Calculated properties

low-density amorphous structure of InGaZnO4 at 4.75 grams per cubic centimetre, Ga atom (neighbours O at 1.85, 1.85, 1.87 and 1.88 Å; nearest metal In at 3.06 Å; 3.54 Å from the defect) at an O vacancy holding one H (charge 0; as H on metal; the missing O was bonded to 2 In and 1 Ga; nearest metals Ga at 1.7 Å, In at 2.7 Å, Zn at 3.3 Å, Ga at 3.3 Å and In at 3.4 Å) by HSE06 on r2SCAN geometries (remark: not checked against measurements; a learned potential made the glass; this method's Ga and In couplings were 30 to 70% too small in two measured radicals; the isotropic part lacks core polarization) -> isotropic ⁶⁹Ga hyperfine coupling 72.3 MHz, principal ⁶⁹Ga hyperfine value (smallest in size) 70.5 MHz, principal ⁶⁹Ga hyperfine value (middle in size) 72.6 MHz, principal ⁶⁹Ga hyperfine value (largest in size) 73.9 MHz
a-Ga2O3, Ga atom (neighbours O at 1.87, 1.91 and 1.92 Å; H at 2.16 Å; nearest metal Ga at 2.81 Å; 1.84 Å from the defect) with the most spin in its sphere at an O vacancy holding one H (charge 0; as H on metal; the missing O was bonded to 3 Ga; nearest metals Ga at 1.8 Å, Ga at 1.9 Å, Ga at 2.1 Å, Ga at 3.1 Å and Ga at 3.3 Å) by LAK on r2SCAN geometries (remark: not checked against measurements; a learned potential made the glass; the isotropic part lacks core polarization; this form is never the stable one in HSE06) -> isotropic ⁶⁹Ga hyperfine coupling 2434 MHz, principal ⁶⁹Ga hyperfine value (smallest in size) 2375 MHz, principal ⁶⁹Ga hyperfine value (middle in size) 2378 MHz, principal ⁶⁹Ga hyperfine value (largest in size) 2549 MHz
amorphous Ga-Zn mixed oxide with a molar Ga-to-Zn ratio of 5:1, Ga atom (neighbours O at 1.89, 1.90, 1.92, 2.04 and 2.07 Å; nearest metal Ga at 2.93 Å; 4.33 Å from the defect) at an O vacancy (charge +1; the missing O was bonded to 3 Ga; nearest metals Ga at 1.8 Å, Ga at 2.0 Å, Ga at 2.3 Å, Ga at 3.2 Å and Ga at 3.7 Å) by LAK on r2SCAN geometries (remark: not checked against measurements; a learned potential made the glass; the isotropic part lacks core polarization; this form is never the stable one in HSE06) -> isotropic ⁶⁹Ga hyperfine coupling 59.2 MHz, principal ⁶⁹Ga hyperfine value (smallest in size) 56.8 MHz, principal ⁶⁹Ga hyperfine value (middle in size) 57.0 MHz, principal ⁶⁹Ga hyperfine value (largest in size) 63.9 MHz
a-InGaZnO (In:Ga:Zn = 1:3:2), Ga atom (neighbours O at 1.77, 1.80 and 1.88 Å; nearest metal Ga at 2.87 Å; 1.7 Å from the defect) at an O vacancy (charge +1; the missing O was bonded to 3 Ga; nearest metals Ga at 1.7 Å, Ga at 1.9 Å, Ga at 2.2 Å, Ga at 3.4 Å and Ga at 3.5 Å) by HSE06 on r2SCAN geometries (remark: not checked against measurements; a learned potential made the glass; this method's Ga and In couplings were 30 to 70% too small in two measured radicals; the isotropic part lacks core polarization; this form is never the stable one in HSE06) -> isotropic ⁶⁹Ga hyperfine coupling 384 MHz, principal ⁶⁹Ga hyperfine value (smallest in size) 345 MHz, principal ⁶⁹Ga hyperfine value (middle in size) 347 MHz, principal ⁶⁹Ga hyperfine value (largest in size) 460 MHz
amorphous Ga-Zn oxide (Ga:Zn = 2:1), Ga atom (neighbours O at 1.87, 1.91, 1.95 and 2.01 Å; nearest metal Ga at 2.81 Å; 1.75 Å from the defect) with the most spin in its sphere at an O vacancy (charge +1; the missing O was bonded to 3 Ga; nearest metals Ga at 1.8 Å, Ga at 1.9 Å, Ga at 2.7 Å, Ga at 3.4 Å and Zn at 3.4 Å) by HSE06 on r2SCAN geometries (remark: not checked against measurements; a learned potential made the glass; this method's Ga and In couplings were 30 to 70% too small in two measured radicals; the isotropic part lacks core polarization; this form is never the stable one in HSE06) -> isotropic ⁶⁹Ga hyperfine coupling 1376 MHz, principal ⁶⁹Ga hyperfine value (smallest in size) 1332 MHz, principal ⁶⁹Ga hyperfine value (middle in size) 1334 MHz, principal ⁶⁹Ga hyperfine value (largest in size) 1463 MHz
amorphous Ga-Zn mixed oxide with a molar Ga-to-Zn ratio of 1:1, Ga atom (neighbours O at 1.84, 1.92, 1.98 and 2.12 Å; nearest metal Zn at 2.67 Å; 1.59 Å from the defect) at an O vacancy (charge +1; the missing O was bonded to 1 Ga and 2 Zn; nearest metals Ga at 1.6 Å, Zn at 1.6 Å, Zn at 2.5 Å, Ga at 3.3 Å and Ga at 3.3 Å) by LAK on r2SCAN geometries (remark: not checked against measurements; a learned potential made the glass; the isotropic part lacks core polarization; this form is never the stable one in HSE06) -> isotropic ⁶⁹Ga hyperfine coupling 1267 MHz, principal ⁶⁹Ga hyperfine value (smallest in size) 1217 MHz, principal ⁶⁹Ga hyperfine value (middle in size) 1219 MHz, principal ⁶⁹Ga hyperfine value (largest in size) 1366 MHz
amorphous In-Ga mixed oxide with a molar In-to-Ga ratio of 1:5, Ga atom (neighbours O at 1.84, 1.88, 1.92 and 1.92 Å; nearest metal Ga at 2.99 Å; 1.81 Å from the defect) at an O vacancy (charge +1; the missing O was bonded to 3 Ga; nearest metals Ga at 1.8 Å, Ga at 1.8 Å, Ga at 2.1 Å, Ga at 3.6 Å and Ga at 3.7 Å) by HSE06 on r2SCAN geometries (remark: not checked against measurements; a learned potential made the glass; this method's Ga and In couplings were 30 to 70% too small in two measured radicals; the isotropic part lacks core polarization; this form is never the stable one in HSE06) -> isotropic ⁶⁹Ga hyperfine coupling 145 MHz, principal ⁶⁹Ga hyperfine value (smallest in size) 136 MHz, principal ⁶⁹Ga hyperfine value (middle in size) 138 MHz, principal ⁶⁹Ga hyperfine value (largest in size) 163 MHz
a-InGaZnO (In:Ga:Zn = 3:2:1), Ga atom (neighbours O at 1.84, 1.86, 1.88 and 1.91 Å; H at 1.91 Å; nearest metal Zn at 2.87 Å; 1.91 Å from the defect) at interstitial H (charge 0; as H on metal; nearest metals Ga at 1.9 Å, In at 2.4 Å, In at 2.5 Å, In at 2.6 Å and Ga at 2.9 Å) by HSE06 on r2SCAN geometries (remark: a learned potential made the glass; this method's Ga and In couplings were 30 to 70% too small in two measured radicals; the isotropic part lacks core polarization; this form is never the stable one in HSE06) -> isotropic ⁶⁹Ga hyperfine coupling -213 MHz, principal ⁶⁹Ga hyperfine value (smallest in size) -193 MHz, principal ⁶⁹Ga hyperfine value (middle in size) -222 MHz, principal ⁶⁹Ga hyperfine value (largest in size) -224 MHz
a-InGaZnO (In:Ga:Zn = 1:4:1), Ga atom (neighbours O at 1.79, 1.85, 1.87 and 2.00 Å; nearest metal Ga at 2.91 Å; 3.93 Å from the defect) at an O vacancy (charge +1; the missing O was bonded to 3 Ga; nearest metals Ga at 1.7 Å, Ga at 1.9 Å, Ga at 2.6 Å, Zn at 3.4 Å and Ga at 3.4 Å) by HSE06 on r2SCAN geometries (remark: not checked against measurements; a learned potential made the glass; this method's Ga and In couplings were 30 to 70% too small in two measured radicals; the isotropic part lacks core polarization; this form is never the stable one in HSE06) -> isotropic ⁶⁹Ga hyperfine coupling -22.1 MHz, principal ⁶⁹Ga hyperfine value (smallest in size) -21.6 MHz, principal ⁶⁹Ga hyperfine value (middle in size) -21.7 MHz, principal ⁶⁹Ga hyperfine value (largest in size) -22.9 MHz
a-InGaZnO (In:Ga:Zn = 1:3:6), Ga atom (neighbours O at 1.83, 1.83, 1.86 and 1.89 Å; nearest metal Zn at 2.74 Å; 4.77 Å from the defect) at an O vacancy (charge +1; the missing O was bonded to 2 Ga and 1 Zn; nearest metals Ga at 1.7 Å, Zn at 2.6 Å, Zn at 3.1 Å, Ga at 3.2 Å and Zn at 3.5 Å) by DFT-r2SCAN (remark: not checked against measurements; a learned potential made the glass; this method's Ga and In couplings were 30 to 70% too small in two measured radicals; the isotropic part lacks core polarization; this form is never the stable one in HSE06) -> isotropic ⁶⁹Ga hyperfine coupling 89.5 MHz, principal ⁶⁹Ga hyperfine value (smallest in size) 86.7 MHz, principal ⁶⁹Ga hyperfine value (middle in size) 87.0 MHz, principal ⁶⁹Ga hyperfine value (largest in size) 94.6 MHz
a-InGaZnO (In:Ga:Zn = 1:2:1), Ga atom (neighbours O at 1.83, 1.83, 1.88 and 1.89 Å; nearest metal In at 2.99 Å; 4.7 Å from the defect) at an O vacancy (charge +1; the missing O was bonded to 1 In and 2 Ga; nearest metals Ga at 1.7 Å, In at 2.7 Å, Ga at 2.9 Å, Ga at 3.0 Å and Zn at 3.1 Å) by HSE06 on r2SCAN geometries (remark: not checked against measurements; a learned potential made the glass; this method's Ga and In couplings were 30 to 70% too small in two measured radicals; the isotropic part lacks core polarization; this form is never the stable one in HSE06) -> isotropic ⁶⁹Ga hyperfine coupling 53.0 MHz, principal ⁶⁹Ga hyperfine value (smallest in size) 50.6 MHz, principal ⁶⁹Ga hyperfine value (middle in size) 50.8 MHz, principal ⁶⁹Ga hyperfine value (largest in size) 57.6 MHz